DFT results

With OFR2, we obtain for magnesium manganese oxide (MgMnO2) (P4/mmm) (remark: not the ground state) a DOS near EF (about ±0.4 eV) of 0.148 states/eV per atom, a spin polarization near the Fermi level of 36.98 % and a maximum atom-resolved spin moment of 4.406 μB.
With PBEsol, we obtain for B2 PdCu (Pm-3m) a DOS near EF (about ±0.4 eV) of 1.125 states/eV per atom, an isotropic shear modulus μ (Hill approximation) of 54.10 GPa, an E_Hill of 148.1 GPa, a single-crystal elastic constant C11 of 212.8 GPa, a single-crystal elastic constant C12 of 176.2 GPa and a single-crystal elastic constant C44 of 107.5 GPa.
Calculations on MnRu2Al intermetallic (R-3m) with LDA yield a DOS near EF (about ±0.4 eV) of 0.500 states/eV per atom and a maximum atom-resolved spin moment of 2.382 μB.
With PBEsol+SOC, we obtain for Mn2AlPd9 intermetallic (P-3m1) a DOS near EF (about ±0.4 eV) of 0.858 states/eV per atom, a maximum atom-resolved spin moment of 3.803 μB and a maximum magnitude of the site-projected orbital moment of 0.010 μB.
Calculations on titanium tantalum carbide (Ti7TaC4) (R3m) with HSE06 yield a DOS near EF (about ±0.4 eV) of 0.355 states/eV per atom, an isotropic shear modulus μ (Hill approximation) of 74.97 GPa, an E_Hill of 194.8 GPa, a single-crystal elastic constant C11 of 304.6 GPa, a single-crystal elastic constant C12 of 109.6 GPa and a single-crystal elastic constant C13 of 71.93 GPa.
With HSE06, we obtain for Ta2GeP (Pc) a DOS near EF (about ±0.4 eV) of 0.404 states/eV per atom and a max. Γ phonon freq. (computed cell) of 376.6 cm-1.
Calculations on hexagonal zirconium(II) oxide with LAK yield a DOS near EF (about ±0.4 eV) of 0.040 states/eV per atom.
With r2SCAN, we obtain for ZrAuGaSn intermetallic (P-1) a DOS near EF (about ±0.4 eV) of 0.411 states/eV per atom.
Calculations on Ta3W2Mo intermetallic (Cmmm) with N12 yield a DOS near EF (about ±0.4 eV) of 0.682 states/eV per atom and a ΔH_mix relative to W5Mo (Cmmm) and Ta5Mo (Cmmm) of -111.1 meV/atom.
Calculations on BaZnF5 (C2/c) with PBEsol yield a DOS near EF (about ±0.4 eV) of 0.765 states/eV per atom, an isotropic shear modulus μ (Hill approximation) of 15.47 GPa, an E_Hill of 41.96 GPa, a VRH Poisson's ratio of 0.356, a longitudinal acoustic velocity (polycrystalline average) of 4.136 km/s and a shear sound speed (polycrystalline) of 1.956 km/s.
With PBEsol, we obtain for magnesium osmium oxide (MgOsO4) (P2/c) a DOS near EF (about ±0.4 eV) of 0.558 states/eV per atom, an isotropic shear modulus μ (Hill approximation) of 68.30 GPa, an E_Hill of 176.6 GPa, a max. Γ phonon freq. (computed cell) of 831.6 cm-1, a VRH Poisson's ratio of 0.293 and a longitudinal acoustic velocity (polycrystalline average) of 5.728 km/s.
Calculations on Si5C (P-6m2) (-1% uniaxial strain along [1-100]) with PBEsol yield a DOS near EF (about ±0.4 eV) of 0.157 states/eV per atom, an E_strained − E_unstrained of 0.632 meV/atom and a uniaxial stress (tension positive) of -1.288 GPa.
Calculations on zirconium tantalum vanadium germanide (Zr3TaV4Ge4) (I4mm) with SOGGA yield a DOS near EF (about ±0.4 eV) of 0.488 states/eV per atom.
Calculations on PtAu3Al8 (Pm-3m) with rMS-RPBEl (remark: doubtful) yield a DOS near EF (about ±0.4 eV) of 0.386 states/eV per atom and a ΔH_mix relative to AuAl2 (Fm-3m) and PtAl2 (Fm-3m) of 1.427 meV/atom.
Calculations on CrB4 (Pnnm) with r2SCAN yield a DOS near EF (about ±0.4 eV) of 0.108 states/eV per atom.
With AM05, we obtain for Ca2LaInO (P4/mmm) a DOS near EF (about ±0.4 eV) of 0.333 states/eV per atom.
With PBEsol, we obtain for hafnium zirconium titanium nitride (Hf2ZrTi3N6) (C2/m) (at 3 GPa) a DOS near EF (about ±0.4 eV) of 0.375 states/eV per atom.
With AM05, we obtain for Rh6GaSn intermetallic (Cmmm) a DOS near EF (about ±0.4 eV) of 1.033 states/eV per atom.
With r2SCAN+rVV10, we obtain for Ta2Zr2SiGe (Imma) a DOS near EF (about ±0.4 eV) of 0.423 states/eV per atom.
Calculations on V2MoRuN2 (C2) with LDA yield a DOS near EF (about ±0.4 eV) of 0.680 states/eV per atom.
With r2SCAN, we obtain for HgZn2Ge3As6 (C2) a DOS near EF (about ±0.4 eV) of 0.104 states/eV per atom.
Calculations on La2Gd2ON3 (Pm) with PBEsol yield a DOS near EF (about ±0.4 eV) of 0.221 states/eV per atom, a spin polarization near the Fermi level of -15.97 %, an isotropic shear modulus μ (Hill approximation) of 85.90 GPa, an E_Hill of 215.5 GPa, a max. Γ phonon freq. (computed cell) of 476.3 cm-1 and a maximum atom-resolved spin moment of 6.892 μB.
Calculations on GaSbS2 (P2/c) with r2SCAN+rVV10 yield a DOS near EF (about ±0.4 eV) of 0.122 states/eV per atom.
With LDA, we obtain for CaMgSn intermetallic (Pnma) a DOS near EF (about ±0.4 eV) of 0.190 states/eV per atom.